Computed values

C8H9NSe in P-1, ε_biax = +1.5% in the (001) plane, all other strains zero by HSE06+D3(BJ) => calculated Eg^dir 2.988 eV
Ba1 Cl10 Ga2 Sr1 in Imm2 by DFT (PBEsol) => calculated Eg^dir 2.290 eV
Ge2 La1 Mo2 O16 Y3 in C2, -1.5% biaxial strain parallel to (010) by HSE06 hybrid DFT => calculated Eg^dir 3.737 eV
Li1 Na2 S4 Sb1 in I-4 by HSE06 hybrid DFT => calculated Eg^dir 3.302 eV, harmonic average of the effective mass of holes over crystal directions 1.433 mₑ
Cl6 Cs1 In1 Pb1 in P312, +1.5% biaxial strain parallel to (0001) by DSH => calculated Eg^dir 6.702 eV
Hf1 S4 Se6 Sn4 in P3m1, -1% biaxial strain parallel to (0001) by GW (G0W0@PBE) => calculated Eg^dir 1.524 eV, median energy of optical excitations 5.449 eV
Cd4 Hg1 Se5 in I-4 by r2SCAN-L => calculated Eg^dir 0.501 eV
Cd2 Pb1 S3 in P-3m1 by DFT (PBEsol) => calculated Eg^dir 1.234 eV
Pb4 S3 Te1 in C2/m, +1.5% [100] uniaxial strain by HSE06 hybrid DFT => calculated Eg^dir 1.008 eV, energy difference ΔE with respect to the unstrained lattice 0.990 meV/atom, tension-positive uniaxial stress 0.777 GPa
C4 Cl3 Co1 O4 Pb1 in R3 by DD-r2SCANH => calculated Eg^dir 5.063 eV
zinc sulfide (ZnS) in P3m1 by GLLB-SC => calculated Eg^dir 3.663 eV; vs measured: ZnS (zincblende, F-43m): band gap 3.54 eV (300 K, direct)
Cs1 H2 Rb1 in P4/mmm, ε_biax = +2.4% in the (110) plane, all other strains zero by GW (G0W0@PBE) => calculated Eg^dir 4.832 eV
CdMg3S3Se in Amm2 by HSE06@PBE => calculated Eg^dir 2.874 eV
Al5 As3 N1 P1 in R3m, under an applied pressure of 3 GPa by r2SCAN meta-GGA => calculated Eg^dir 0.383 eV
In1 La1 S2 in R-3m by GW (G0W0@PBEsol) => calculated Eg^dir 2.670 eV
As2 Cs1 Mg4 Sb1 in P4/mmm, -1% biaxial strain parallel to (100) by r2SCAN meta-GGA => calculated Eg^dir 1.344 eV
Al1 Br12 In3 in C2, ε_biax = +2.4% in the (100) plane, all other strains zero by HSE06+D3 => calculated Eg^dir 3.855 eV, energy difference ΔE with respect to the unstrained lattice 6.408 meV/atom, average in-plane stress (tensile positive) 1.203 GPa
In2AlTeSe2 in Cm by DD-RSH-CAM => calculated Eg^dir 1.766 eV
Cu2 Rb2 S1 Te1 in Amm2, +3% [010] uniaxial strain by HSE06 hybrid DFT => calculated Eg^dir 2.561 eV
Mg1 Pb1 S1 Se1 in P-6m2, +0.8% biaxial strain parallel to (0001) by GW (G0W0@PBE) => calculated Eg^dir 1.310 eV
Cs2 La2 Se3 Te1 in P3m1, +2% biaxial strain parallel to (11-20) by evGW0@r2SCAN => calculated Eg^dir 3.380 eV
B1 Ga4 P5 in R3m by r2SCAN meta-GGA => calculated Eg^dir 0.948 eV
KSeO4 in P-1 by HSE06 hybrid DFT => calculated Eg^dir 5.703 eV
post-perovskite alumina, under an applied pressure of 4.5 GPa by HSE06 hybrid DFT => calculated Eg^dir 6.755 eV; vs measured: Al2O3 (α, R-3c) at ambient pressure: band gap 8.7 eV (single crystal)
O5 Sb1 Sr1 V1 in P-1, ε_biax = -3% in the (100) plane, all other strains zero by DFT (PBEsol) => calculated Eg^dir 2.015 eV
Cs3 F6 Rh1 in C2/m, ε = +2% along [010], all other strain components zero by r2SCAN meta-GGA => calculated Eg^dir 2.725 eV
Pb6S2SeTe3 in C2/m, -0.75% biaxial strain in the (001) plane by HSE06 hybrid DFT => calculated Eg^dir 1.040 eV, median energy of optical excitations 2.786 eV
Ag1 Lu1 Se1 Te1 in P2/m by HSE06 hybrid DFT => calculated Eg^dir 1.542 eV
Cd2 Se1 Te1 in P3m1, ε_biax = +3% in the (11-20) plane, all other strains zero by HSE06 hybrid DFT => calculated Eg^dir 0.810 eV, energy difference ΔE with respect to the unstrained lattice 15.60 meV/atom, average in-plane stress (tensile positive) 2.659 GPa
F6 Pa1 Rb1 in Cmme, under an applied pressure of 7.5 GPa by DFT-LDA => calculated Eg^dir 4.082 eV
PbLa2O4 in Fd-3m by HSE06 hybrid DFT => calculated Eg^dir 4.098 eV
Al2 P1 Sb1 in I-42d, under an applied pressure of 1 GPa by DD-PBE0 => calculated Eg^dir 1.222 eV, median energy of optical excitations 4.742 eV